Calculated properties

| formula | space group | system | method | remark | result |
|---|---|---|---|---|---|
| cubic argentous oxide | - | (111) surface, 10.7 Å film | vdW-DF-C09 | - | electron affinity 4.51 eV |
| AgIn | P3m1 | (11-20) surface, 7.8 Å film | rSCAN | doubtful | density of states within about 0.2 eV of the Fermi level 0.323 states/eV per atom |
| 4H-SiC | P63mc | (10-10) surface, 5.4 Å film, hydrogen-capped | DFT (PBE) | - | electron affinity 1.95 eV |
| N-phase sodium metaniobate | - | (11-20) surface, 8.1 Å film | PET-OMat-S (machine-learned potential) | - | surface energy 0.82 J/m² |
| IrPtCo2Ni4Si8 | Cm | - | DFT (PBEsol) | - | density 8.032 g/cm³; mean distance to the nearest neighbour 2.293 Å; lattice constant a 10.39 Å; lattice constant b 6.604 Å; lattice constant c 7.795 Å; β of the conventional cell 131.8 ° |
| Ta2AsP | Imm2 | (100) surface, 6.7 Å film | DFT (PBEsol) | - | work function 4.82 eV |
| MoSeTe | P63mc | free-standing 2D crystal, 2 layers | HSE06@PBE | doubtful | electron affinity 3.12 eV |
| BiRuO3 | R3c | point defect Ge_Bi, 1 in 6 | AM05 | doubtful: it includes the strain energy of another functional's geometry | substitution energy 0.52 eV |
| SnGe3 | P3m1 | (11-20) surface, 4.2 Å film, hydrogen-capped | r2SCAN meta-GGA | - | calculated band gap 2.84 eV |
| Zn3S2Se | P21 | point defect As_S (site 1 of 2), 1 in 8 | DFT-LDA | doubtful: it includes the strain energy of another functional's geometry | substitution energy 2.42 eV |
| Co3Al2GeO8 | Imm2 | point defect Va_O[0] (next to 2 Al and 2 Co), 28-atom cell | DFT (PBE) | doubtful | density of states within about 0.4 eV of the Fermi level 0.461 states/eV per atom; spin polarisation near the Fermi level -7.79 % |
| SnPtS2Se2 | Pm | free-standing 2D crystal, 2 layers | vdW-DF-cx | doubtful | electron affinity 5.23 eV |
| 24H-cadmium diiodide | P3m1 | free-standing 2D crystal, 2 layers | PBE0@PBE | - | ionization potential 7.29 eV |
| hexagonal close-packed yttrium | - | (0001) surface, 8.4 Å film | WC | - | density of states within about 0.2 eV of the Fermi level 2.178 states/eV per atom |
| yttrium digermanate | C2/m | - | DFT-LDA | doubtful: it includes the strain energy of another functional's geometry | energy of formation -2.94 eV per atom |
| In2TeS | Pmn21 | (110) surface, 7.8 Å film | PBE0@PBE | - | ionization potential 6.10 eV |
| Sr2ZrSnO6 | P4/mbm | (100) surface, 5.8 Å film | rev-vdW-DF2 | doubtful: it includes the strain energy of another functional's geometry | surface energy 1.15 J/m² |
| TaSi3C4 | Cm | neutral Si vacancy (site 3 of 3), 24-atom cell | GFN1-xTB (tight binding) | doubtful: a label or description may not fit the structure that was computed | density of states within about 0.4 eV of the Fermi level 0.491 states/eV per atom |
| Co3Ge2 | P-6m2 | - | r2SCAN meta-GGA | - | density of states within about 0.2 eV of the Fermi level 0.884 states/eV per atom; spin polarisation near the Fermi level -55.92 %; largest spin moment on one atom 1.407 μB |
| In5AlN6 | P3m1 | point defect Sn_In (site 1 of 5), 1 in 15 | PW91 | doubtful: it includes the strain energy of another functional's geometry | substitution energy 0.15 eV |
| As3P | R-3m | point defect Si_P, 1 in 8 | DFT (PBEsol) | - | lattice constant a 7.403 Å; lattice constant c 9.979 Å; mean distance from the doped site to its 3 nearest neighbours 2.463 Å; change in volume per atom -1.032 % |
| RuNiGe2 | Pmn21 | Ir substituting for Ru, 1 in 8 | DFT (PBEsol) | - | calculated gap between filled and empty levels 0.000 eV |
| Cd2HgS2Te | P3m1 | (11-20) surface, 6.4 Å film | DFT (PBEsol) | - | electron affinity 4.11 eV |
| CdMgZn4O6 | R3 | - | MACE-MPA-0 (machine-learned potential) | - | energy of formation -1.69 eV per atom |